Task: estimate the r2SCAN+U result for the (021) surface of ZnMn3O4 (space group Pmm2) (remark: may be polar).
Answer: γ_surf 1.38 J/m²

Q: What does r2SCAN meta-GGA give for a (001)-oriented surface of TiAl3-type Pt₃Ta?
A: The γ_surf is 2.08 J/m².

Task: estimate the r2SCAN meta-GGA result for a (010)-oriented surface of monoclinic ordered Sn₀.₅Ge₀.₅ (space group P2₁/m).
Answer: γ_surf 0.83 J/m²

Task: estimate the r2SCAN meta-GGA result for a (112̄0)-oriented surface of rhombohedral cesium barium iodide (Cs₁₂BaI₁₄) (space group R3̄).
Answer: γ_surf 0.13 J/m²

Task: estimate the r2SCAN meta-GGA result for a (011)-oriented surface of orthorhombic tantalum cobalt boride (Ta₂CoB₂) (space group Immm).
Answer: γ_surf 3.46 J/m²

Task: estimate the r2SCAN meta-GGA result for a (101̄3)-oriented surface of trigonal barium tin germanide (Ba₃Sn₄Ge₂) (space group P3̄m1).
Answer: γ_surf 0.56 J/m²

Task: estimate the r2SCAN meta-GGA result for a (103)-oriented surface of tetragonal vanadium phosphide (VP) (space group I4₁md).
Answer: γ_surf 2.10 J/m²

Q: What does r2SCAN meta-GGA give for the (031) surface of TaMn6Pd (space group Amm2)?
A: The γ_surf is 1.89 J/m².

Task: estimate the r2SCAN+rVV10 result for the (100) surface of Ge2SeS (space group P21/m).
Answer: γ_surf 0.24 J/m²

Task: estimate the r2SCAN+rVV10 result for a (101)-oriented surface of monoclinic ClI₂OTa (space group C2/m).
Answer: γ_surf 0.16 J/m²

Q: What does r2SCAN meta-GGA give for a (111)-oriented surface of cubic Mg-Zr-Ir-Al compound MgZrIrAl (space group F4̄3m) (remark: may be polar)?
A: The γ_surf is 1.85 J/m².

Q: What does r2SCAN+rVV10 give for a (114)-oriented surface of tetragonal gold arsenide (AuAs₃) (space group I4̄2d)?
A: The γ_surf is 0.44 J/m².

Q: What does r2SCAN meta-GGA give for a (301)-oriented surface of orthorhombic BOTi₃ (space group Pnma)?
A: The γ_surf is 2.50 J/m².

Q: What does r2SCAN meta-GGA give for the (0001) surface of NaZnP (space group P63/mmc) (remark: may be polar)?
A: The γ_surf is 0.92 J/m².

Task: estimate the r2SCAN meta-GGA result for a (11̄0)-oriented surface of triclinic As₁₄Cs₁₀I₂MoO₂S₂ (space group P1) (remark: perhaps lowered by a distortion).
Answer: γ_surf 0.11 J/m²

Task: estimate the r2SCAN meta-GGA result for a (112)-oriented surface of tetragonal magnesium manganese nitride (MgMnN₂) (space group I4̄2d).
Answer: γ_surf 1.31 J/m²

Task: estimate the r2SCAN+U result for a (101̄4)-oriented surface of rhombohedral CaFeO₁₂P₃Sn (space group R3c) (remark: may be polar).
Answer: γ_surf 0.83 J/m²

Task: estimate the r2SCAN meta-GGA result for a (001)-oriented surface of tetragonal As₂Ba₃CdO₅Sc₂Zn (space group I4̄m2) (remark: may be polar).
Answer: γ_surf 0.95 J/m²

Task: estimate the r2SCAN+U result for a (001)-oriented surface of orthorhombic B₂Fe₃LiMg₂O₁₀ (space group Pbam) (remark: may be polar).
Answer: γ_surf 1.38 J/m²

Task: estimate the DFT (PBEsol) result for the (102) surface of Fe5SiB2 (space group I4/mcm).
Answer: γ_surf 2.69 J/m²

Q: What does r2SCAN+rVV10 give for a (112̄0)-oriented surface of rhombohedral BiS₃Sb (space group R3m)?
A: The γ_surf is 0.48 J/m².

Q: What does r2SCAN meta-GGA give for a (210)-oriented surface of orthorhombic CMg₄N₄ (space group Pnma)?
A: The γ_surf is 1.05 J/m².

Task: estimate the r2SCAN meta-GGA result for the (10-10) surface of SrTiSi4N7 (space group P63mc).
Answer: γ_surf 1.91 J/m²

Q: What does r2SCAN+rVV10 give for a (202̄1)-oriented surface of hexagonal scandium zirconium sulfide (Sc₂Zr₃S₅) (space group P6̄m2)?
A: The γ_surf is 1.59 J/m².